Simulation summary

With RPBE-D3//r²SCAN+rVV10, we obtain for WF6 adsorbed on bare β-Si3N4(10-10) (coverage 0.76 per nm², intact) (remark: not checked against measurements; the gap nearly closes, so it's sensitive to the cell and method; at best metastable, as a reacted form is lower in r2SCAN+rVV10; a bond of the surface opens) an adsorption energy (negative if bound) of -2.61 eV.

With transition-state theory on RPBE//r²SCAN+rVV10, we obtain for the etch step (*Ge)(*Si)Ge(OH)2 + H2O(g) → (*Si)Ge(OH)3 + *GeH (H2O breaking the Ge-Ge back bond; once the site has reacted with 1 H2O) on hydrogen-passivated Si$_{0.5}$Ge$_{0.5}$(100)-2×1 surface with a single H bonded to every dimer atom (at the Ge coordinated before reaction to two O (1.79, 1.80 Å), one Si (2.40 Å) and one Ge (2.44 Å), the 2.44 Å bond breaking, 1.22 nm² cell) (remark: r2SCAN+rVV10 missed its lab check on barriers; one random arrangement of the alloy) a log10 of the rate of crossing the barrier in s⁻¹ (from the gas at 1 Torr, per free site, 25 °C) of -22.7, a log10 of the rate of crossing the barrier in s⁻¹ (from the gas at 1 Torr, per free site, 250 °C) of -12.0, a log10 of the rate of crossing the barrier in s⁻¹ (from the gas at 1 Torr, per free site, 600 °C) of -6.2 and a log10 of the rate constant of crossing the barrier in s⁻¹ (from the adsorbed state, 25 °C) of -14.4.

With PBEsol on r²SCAN geometries, we obtain for zinc diffusion via vacancies in WC (tungsten carbide) (P$\bar{6}$m2) (substituting for C, as a complex with a vacant C site) (remark: the same calculation in r2SCAN missed its lab check) an activation energy of diffusion at a fixed vacancy concentration of 2.35 eV.

Calculations on the reaction Ga(CH3)3(g) + H* → Ga(CH3)2* + CH4(g) (exchange with a surface group; the molecule's C atom bonds to the surface group's H atom, and the rest of the molecule stays on the surface) at a surface N atom on H-precovered InN(000$\bar{1}$) (H adatoms at 0.75 per surface atom, 1.30 nm² cell) with r²SCAN+rVV10 yield a Bader charge of the reacting N atom at the transition state of -1.48 e, a Bader charge of the reacting H atom at the transition state of 0.36 e, a Bader charge of the reacting Ga atom at the transition state of 1.41 e and a Bader charge of the reacting C atom at the transition state of -0.38 e.

With r2SCAN, we obtain for fluorine trapped by the aluminum vacancy in PtAl$_2$ (platinum dialuminide) (Fm$\bar{3}$m) (F coordinated by 2 Al, one Pt displaced from its lattice site onto the Al sublattice) (remark: not checked against measurements; the lowest interstitial has a host atom off its site, which may take a high barrier to reach; in the undisturbed crystal it would dissolve less, bind to vacancies more strongly and perhaps move faster) a binding energy of interstitial F to the vacancy (positive if they attract, without zero-point energy) of 0.38 eV and a binding energy of interstitial F to the vacancy (positive if they attract, with zero-point energy) of 0.38 eV.

Calculations on the ligand transfer F* + TiCl4 → Cl* + TiFCl3, which hands Cl to a top Hf atom (originally bonded to 5 F and 3 O; already with 2 Cl in place of as many F; already 2.8 Å from its original site) on fluorinated m-HfO$_2$($\bar{1}$11) with 18.3 F/nm² (periodic surface cell, 1.31 nm² in area) with transition-state theory on RPBE//r²SCAN+rVV10 (remark: r2SCAN+rVV10 missed its lab check on barriers; a higher saddle may lie on the way; a lower path may exist; the barrier may be largely the molecule's release from another site; the starting surface has a lower form; the surface is metastable, as it has a lower form) yield a log10 of the rate of crossing the barrier in s⁻¹ (from the gas at 1 Torr, per free site, 150 °C) of -27.0, a log10 of the rate of crossing the barrier in s⁻¹ (from the gas at 1 Torr, per free site, 250 °C) of -21.8 and a log10 of the rate of crossing the barrier in s⁻¹ (from the gas at 1 Torr, per free site, 350 °C) of -18.3.

Calculations on the gas-phase reaction AuMe3(NCMe) → AuMe3 + MeCN (NCMe: acetonitrile) with ωB97M-V//PBE0-D3(BJ) (remark: this method missed its lab check) yield a Gibbs energy of reaction at 500 K and 1 bar of 7 kJ/mol and a Gibbs energy of reaction at 700 K and 1 bar of -24 kJ/mol.

Calculations on the bond scission of adsorbed SiHF$_2$ that gives SiF$_2$* and H* on platinum (111) with harmonic transition-state theory on rev-vdW-DF2 (remark: this method missed its lab check on barriers; the saddle is mainly another motion than the bond's breaking) yield a log10 of the forward rate constant in s⁻¹ (200 °C) of 11.8, a log10 of the forward rate constant in s⁻¹ (300 °C) of 11.9, a log10 of the forward rate constant in s⁻¹ (400 °C) of 11.9 and a log10 of the backward rate constant in s⁻¹ (300 °C, per site at unit coverages) of 2.4.